Relaxed structures from a DFT study of an O vacancy near the interface of Al2O3 on Ga-terminated GaAs(001)

They can include metastable forms and reference structures, such as a clean host or a free molecule. Learned potentials proposed many of the starting structures, and made any amorphous part.

A periodic cell (Al56As48Ga56H2O94), relaxed in HSE06:
256
Lattice="11.3358 0 0 0 11.3358 0 -0.0466 0.1965 31.2178" pbc="T T T"
Ga 8.523 8.588 0.002
O 1.713 4.07 0.084
Ga 8.096 2.7 0.245
Ga 2.604 8.788 0.161
Ga 5.716 5.45 0.336
Ga 0.1 11.149 0.267
Ga 5.226 0.453 0.454
Ga 0.307 5.237 0.532
Ga 2.804 2.852 0.962
As 7.021 7.196 1.487
As 9.765 4.096 1.574
As 1.386 7.142 1.615
As 9.852 9.892 1.637
As 4.09 10.016 1.689
As 1.276 1.277 1.896
As 6.937 1.401 1.875
As 4.299 4.381 1.975
Ga 8.448 5.728 2.957
Ga 5.594 8.562 3.006
Ga 11.258 8.476 3.079
Ga 8.446 11.265 3.133
Ga 11.172 2.794 3.151
Ga 2.752 5.824 3.188
Ga 5.671 2.907 3.33
Ga 2.768 11.314 3.275
As 1.316 4.28 4.491
As 9.842 7.074 4.486
As 4.214 7.2 4.546
As 6.992 9.904 4.529
As 9.794 1.401 4.575
As 4.184 1.455 4.62
As 7.115 4.378 4.566
As 1.311 9.883 4.575
Ga 11.264 5.688 5.944
Ga 8.429 8.493 5.937
Ga 2.734 2.892 5.974
Ga 8.446 2.888 5.985
Ga 5.618 5.747 5.951
Ga 2.768 8.545 5.999
Ga 11.261 11.346 5.969
Ga 5.617 11.364 5.988
As 4.188 4.319 7.347
As 1.332 1.448 7.379
As 7.02 1.475 7.383
As 9.863 4.29 7.389
As 1.341 7.115 7.374
As 7.017 7.128 7.399
As 9.841 9.932 7.358
As 4.183 9.968 7.397
Ga 5.588 2.898 8.791
Ga 11.261 2.869 8.805
Ga 2.785 5.73 8.784
Ga 8.434 5.699 8.808
Ga 5.602 8.56 8.814
Ga 11.272 8.552 8.803
Ga 2.765 11.384 8.812
Ga 8.455 11.382 8.773
As 9.849 1.447 10.221
As 4.188 1.47 10.203
As 1.361 4.304 10.16
As 7.007 4.299 10.229
As 9.838 7.143 10.201
As 4.171 7.162 10.222
As 1.354 9.968 10.24
As 7.04 9.99 10.186
Ga 8.402 2.838 11.644
Ga 2.748 2.892 11.584
Ga 11.301 5.738 11.567
Ga 5.609 5.768 11.634
Ga 8.432 8.578 11.624
Ga 5.636 11.396 11.611
Ga 2.772 8.566 11.699
Ga 11.286 11.405 11.668
As 9.891 4.295 12.928
As 4.143 4.328 12.957
As 6.989 1.439 13.111
As 1.374 1.517 13.06
As 1.326 7.106 13.063
As 6.981 7.238 13.058
As 4.254 10.012 13.053
As 9.873 9.954 13.057
Ga 8.491 5.751 14.252
Ga 2.891 0.154 14.443
Ga 5.488 2.938 14.41
Ga 11.277 2.976 14.446
Ga 2.783 5.687 14.46
Ga 11.305 8.574 14.51
Ga 8.432 11.298 14.503
Ga 5.542 8.595 14.62
As 6.989 4.44 15.579
As 9.869 1.484 15.793
As 9.832 7.042 15.832
As 1.577 9.964 15.776
As 3.991 7.184 15.913
As 4.118 1.646 15.988
As 1.349 4.318 15.957
As 7.085 9.954 16.093
Ga 8.239 2.903 16.893
Ga 0.225 0.2 16.972
Ga 5.624 5.824 17.059
Ga 5.831 0.42 17.23
Ga 0.171 6.001 17.334
Ga 8.213 8.031 17.361
Ga 2.377 2.734 17.603
Ga 2.635 8.619 17.702
O 7.01 1.801 17.881
O 6.664 7.173 17.945
O 0.897 7.711 17.903
H 5.046 4.727 18.039
O 1.29 1.25 18.167
O 8.732 3.712 18.445
O 11.168 10.432 18.431
O 4.322 8.444 18.61
O 4.795 11.271 18.684
Al 11.106 8.73 18.825
O 11.267 5.113 18.928
O 9.43 8.04 18.866
O 2.836 3.907 18.971
O 2.322 10.009 19.193
Al 7.555 2.462 19.5
Al 5.821 7.66 19.535
Al 1.118 11.316 19.549
Al 10.039 3.91 19.686
Al 4.034 9.794 19.765
Al 4.402 4.085 20.036
Al 5.214 0.821 20.11
O 6.411 3.822 20.064
Al 1.384 4.783 20.137
O 4.919 6.106 20.175
O 6.926 0.792 20.303
O 9.136 2.353 20.319
O 0.349 3.196 20.337
O 1.868 6.633 20.287
O 7.357 6.951 20.384
O 6.082 9.352 20.406
Al 8.9 7.717 20.599
O -0.025 8.635 20.598
O 4.363 2.271 20.668
O 9.08 4.97 20.849
Al 7.278 5.237 20.783
O 10.895 11.331 20.772
O 1.863 0.904 20.968
Al 3.47 6.731 21.008
O 3.844 8.482 21.123
O 8.742 9.395 21.135
O 3.103 4.696 21.222
Al 7.339 10.543 21.199
O 4.275 11.052 21.166
Al 9.748 1.183 21.372
Al 0.558 7.094 21.422
Al 0.902 2.22 21.649
Al 10.408 9.852 21.604
O 0.326 5.307 21.677
Al 3.378 1.246 21.813
O 9.928 7.149 22.054
O 8.565 0.293 22.212
Al 5.01 9.328 22.217
Al 10.015 5.27 22.441
O 6.801 5.264 22.492
O 10.785 1.896 22.636
O 2.219 2.74 22.738
O 6.452 10.379 22.813
O 3.581 6.588 22.868
Al 3.049 4.468 22.963
O 1.05 7.713 23.019
O 6.045 7.931 22.992
O 6.681 2.13 23.226
O 9.014 3.869 23.252
Al 5.425 6.238 23.269
O 10.765 9.778 23.329
O 4.013 0.875 23.431
Al 7.231 3.822 23.451
O 4.703 4.4 23.536
O 3.707 9.441 23.567
Al 7.676 0.458 23.746
Al 2.67 7.934 23.748
Al 10.658 7.596 23.838
Al 9.876 2.552 24.034
Al 7.136 8.956 24.019
O 10.601 5.819 24.115
O 1.524 0.743 24.231
Al 5.347 1.648 24.251
Al 3.086 10.936 24.431
O 2.159 4.42 24.477
O 8.241 10.281 24.498
Al 0.415 10.74 24.46
Al 1.539 2.656 24.584
O 8.801 7.912 24.574
O 8.75 1.511 24.856
O 11.179 3.17 24.984
O 5.339 6.316 25.024
O 1.772 9.759 25.04
O 6.817 4.207 25.107
O 6.448 0.568 25.212
Al 5.016 4.492 25.337
O 2.359 7.226 25.412
Al 9.508 9.501 25.383
O 4.693 2.691 25.477
O 11.011 8.238 25.543
O 6.121 9.013 25.569
Al 10.663 4.876 25.688
O 10.616 10.88 25.784
Al 2.253 5.472 25.91
O 4.015 11.436 25.902
Al 1.343 8.471 26.189
O 2.06 2.316 26.321
Al 9.015 7.208 26.344
Al 5.883 7.382 26.275
Al 5.657 10.576 26.328
Al 7.795 1.277 26.438
Al 3.721 1.769 26.555
Al 7.673 4.68 26.573
O 3.787 4.921 26.583
O 0.741 5.225 26.683
O 7.412 6.576 26.709
O 8.811 9.014 26.951
O 7.943 2.912 27.131
Al 10.538 11.193 27.512
O 6.58 0.274 27.615
O 4.667 7.279 27.55
Al 0.891 2.278 27.685
O 6.108 4.643 27.745
O 2.074 9.005 27.742
O 8.98 0.62 27.753
O 10.001 7.08 27.822
O 4.837 9.87 27.808
O 0.778 0.525 27.959
O 10.694 2.924 27.988
O 4.321 1.724 28.19
Al 4.495 5.582 28.182
Al 3.761 8.569 28.346
Al 9.075 2.872 28.476
O 10.932 9.785 28.492
Al 9.5 8.731 28.596
Al 4.875 11.372 28.698
Al 1.414 10.351 28.856
O 8.662 4.72 29.008
O 3.013 5.424 29.043
Al 7.692 0.212 29.142
O 1.865 2.847 29.057
Al 9.883 6.058 29.195
Al 6.877 4.862 29.299
O 3.046 11.28 29.275
Al 3.111 1.702 29.487
Al 1.645 4.595 29.538
O 8.348 9.913 29.659
O 8.314 1.934 29.842
O 0.06 5.461 29.843
O 5.604 6.002 29.756
O 3.561 8.435 30.031
O 9.326 7.559 30.091
O 6.003 11.524 30.063
H 10.77 0.896 30.368
O 1.184 10.074 30.653
O 6.826 4.177 30.929
O 3.866 1.962 31.046

A periodic cell (Al56As48Ga56H2O95), relaxed in r2SCAN:
257
Lattice="11.3358 0 0 0 11.3358 0 -0.0466 0.1965 31.2178" pbc="T T T"
Ga 8.61 8.756 0.034
O 1.645 4.117 0.181
Ga 0.115 5.347 0.242
Ga 2.557 8.799 0.207
Ga 8.109 2.733 0.252
Ga 5.81 5.565 0.304
Ga 0.09 11.223 0.303
Ga 5.199 0.476 0.497
Ga 2.795 2.914 1.022
As 9.76 4.152 1.515
As 1.281 7.142 1.527
As 7.06 7.307 1.488
As 4.07 10.031 1.701
As 9.852 10.024 1.713
As 1.282 1.326 1.924
As 6.919 1.45 1.869
As 4.335 4.469 1.908
Ga 8.433 5.784 2.918
Ga 11.242 8.523 3.049
Ga 5.594 8.587 3.01
Ga 11.169 2.877 3.115
Ga 2.718 5.867 3.095
Ga 8.431 0.021 3.176
Ga 5.657 2.979 3.301
Ga 2.762 11.341 3.286
As 1.32 4.335 4.464
As 7.111 4.426 4.547
As 9.835 7.114 4.464
As 4.171 7.229 4.509
As 6.977 9.954 4.531
As 4.182 1.505 4.601
As 9.795 1.494 4.574
As 1.3 9.909 4.571
Ga 11.247 0.055 5.943
Ga 2.724 2.934 5.947
Ga 11.26 5.734 5.917
Ga 5.593 5.787 5.913
Ga 8.42 8.531 5.915
Ga 5.606 0.076 5.977
Ga 8.435 2.948 5.982
Ga 2.759 8.577 5.985
As 4.179 4.353 7.328
As 9.832 9.971 7.338
As 1.324 1.485 7.357
As 7.015 1.517 7.372
As 9.861 4.341 7.378
As 1.332 7.15 7.363
As 6.999 7.161 7.371
As 4.173 10.005 7.381
Ga 2.752 0.08 8.789
Ga 8.444 0.077 8.752
Ga 5.576 2.93 8.772
Ga 11.251 2.901 8.781
Ga 8.419 5.739 8.784
Ga 2.774 5.758 8.763
Ga 5.593 8.592 8.789
Ga 11.26 8.585 8.781
As 1.353 4.329 10.143
As 4.178 1.497 10.185
As 9.841 1.474 10.201
As 7 4.327 10.211
As 4.164 7.188 10.201
As 9.827 7.175 10.183
As 1.344 9.996 10.222
As 7.032 10.016 10.168
Ga 11.287 5.759 11.541
Ga 5.625 0.081 11.586
Ga 11.273 0.091 11.645
Ga 2.736 2.914 11.563
Ga 8.393 2.86 11.619
Ga 5.596 5.788 11.61
Ga 8.421 8.603 11.604
Ga 2.763 8.587 11.673
As 4.135 4.344 12.94
As 9.883 4.31 12.91
As 1.365 1.533 13.04
As 1.316 7.123 13.04
As 6.972 7.253 13.036
As 4.246 10.031 13.034
As 9.862 9.974 13.042
As 6.981 1.454 13.09
Ga 8.478 5.761 14.226
Ga 2.876 0.165 14.418
Ga 5.478 2.946 14.385
Ga 11.264 2.982 14.426
Ga 2.765 5.698 14.434
Ga 11.298 8.589 14.484
Ga 8.421 11.313 14.486
Ga 5.534 8.606 14.591
As 6.982 4.442 15.555
As 9.861 1.49 15.785
As 9.825 7.044 15.803
As 1.576 9.971 15.758
As 1.346 4.314 15.938
As 3.993 7.18 15.888
As 4.112 1.647 15.97
As 7.076 9.955 16.077
Ga 8.217 2.901 16.868
Ga 0.218 0.197 16.95
Ga 5.618 5.813 17.031
Ga 5.808 0.406 17.206
Ga 0.158 5.986 17.299
Ga 8.206 8.021 17.328
Ga 2.375 2.727 17.581
Ga 2.646 8.584 17.662
O 6.985 1.792 17.866
O 6.665 7.154 17.932
O 0.899 7.688 17.878
H 5.038 4.74 18.027
O 1.284 1.244 18.164
O 8.704 3.709 18.428
O 11.161 10.417 18.405
O 4.319 8.409 18.62
O 4.783 11.242 18.674
O 9.428 8.012 18.84
Al 11.103 8.711 18.788
O 11.252 5.101 18.904
O 2.825 3.894 18.973
O 2.315 9.989 19.194
Al 7.543 2.445 19.479
Al 5.823 7.632 19.519
Al 1.116 11.3 19.532
Al 10.029 3.888 19.652
Al 4.017 9.764 19.765
Al 4.391 4.058 20.05
Al 5.211 0.799 20.092
O 6.393 3.792 20.062
Al 1.387 4.764 20.096
O 4.925 6.076 20.193
O 6.924 0.767 20.297
O 9.132 2.321 20.287
O 0.342 3.18 20.317
O 1.887 6.614 20.252
O 7.348 6.924 20.381
O 6.08 9.32 20.414
Al 8.889 7.699 20.564
O -0.016 8.611 20.565
O 4.355 2.244 20.671
O 10.9 11.299 20.747
O 9.056 4.927 20.839
Al 7.244 5.212 20.785
O 1.862 0.893 20.974
Al 3.471 6.711 21.011
O 3.834 8.462 21.14
O 8.744 9.378 21.096
O 3.088 4.668 21.239
Al 7.339 10.513 21.181
O 4.284 11.027 21.169
Al 9.741 1.143 21.332
Al 0.583 7.087 21.385
Al 0.902 2.219 21.636
O 0.325 5.302 21.633
Al 10.413 9.819 21.57
Al 3.388 1.201 21.806
O 9.9 7.144 22.03
O 8.574 0.257 22.206
Al 5.022 9.297 22.224
Al 10.007 5.271 22.377
O 6.77 5.226 22.502
O 10.774 1.864 22.595
O 2.177 2.746 22.782
O 6.476 10.345 22.821
O 3.552 6.564 22.884
Al 2.989 4.492 22.994
O 1.063 7.699 22.991
O 6.042 7.89 23.006
O 6.678 2.125 23.235
O 9.028 3.871 23.291
Al 5.399 6.204 23.294
O 10.763 9.709 23.3
O 3.989 0.862 23.444
Al 7.237 3.81 23.482
O 4.639 4.385 23.58
O 3.728 9.419 23.586
Al 7.669 0.358 23.737
Al 10.659 7.632 23.802
Al 2.658 7.929 23.768
Al 9.85 2.474 23.981
O 10.661 5.834 24.011
Al 7.145 8.874 24.06
O 1.49 0.699 24.257
Al 5.343 1.632 24.251
Al 3.079 10.905 24.445
O 2.058 4.441 24.53
O 8.253 10.199 24.549
Al 0.376 10.68 24.468
Al 1.549 2.578 24.581
O 8.782 7.816 24.65
O 8.764 1.416 24.817
O 11.174 3.096 24.933
O 1.765 9.707 25.011
O 6.808 4.226 25.128
O 5.299 6.303 25.051
O 6.43 0.511 25.188
Al 5.001 4.469 25.366
Al 10.886 4.812 25.392
O 2.334 7.191 25.443
O 4.682 2.663 25.493
O 11.027 8.19 25.536
Al 9.478 9.386 25.495
O 6.118 8.974 25.598
O 10.596 10.786 25.819
O 3.991 11.408 25.926
Al 2.272 5.467 25.98
Al 1.336 8.467 26.212
O 2.031 2.308 26.346
O 9.389 5.124 26.286
Al 5.865 7.351 26.316
Al 7.791 1.188 26.4
Al 5.654 10.541 26.352
Al 8.994 7.077 26.456
Al 3.706 1.748 26.582
O 3.779 4.881 26.641
Al 7.609 4.591 26.673
O 0.669 5.214 26.721
O 7.356 6.517 26.782
O 7.927 2.821 27.014
O 8.876 8.889 27.084
O 6.637 0.224 27.602
O 4.624 7.239 27.567
Al 10.502 11.09 27.555
Al 0.853 2.277 27.724
O 2.092 9.009 27.738
O 9.064 0.739 27.765
O 6.115 4.556 27.821
O 4.841 9.842 27.832
O 10.063 6.904 27.89
O 0.685 0.545 27.998
O 10.688 3.163 27.951
Al 10.434 5.177 28.123
O 4.322 1.702 28.206
Al 4.598 5.545 28.255
Al 9.025 2.684 28.395
Al 3.755 8.546 28.374
O 11.001 9.696 28.488
Al 9.696 8.482 28.716
Al 4.827 11.338 28.726
O 8.701 4.542 28.752
Al 1.405 10.342 28.893
O 1.848 2.799 29.089
Al 7.628 0.235 29.228
O 3.21 5.264 29.208
Al 7.044 4.948 29.295
O 3.017 11.273 29.262
Al 3.121 1.691 29.526
O 0.188 5.279 29.566
Al 1.793 4.512 29.667
O 5.775 6.127 29.713
O 8.346 10.06 29.74
O 8.257 1.919 29.847
O 3.495 8.435 30.049
O 5.935 0.217 30.075
O 9.529 7.764 30.315
H 10.773 0.96 30.389
O 1.169 10.137 30.689
O 6.938 4.288 30.925
O 3.843 1.983 31.081
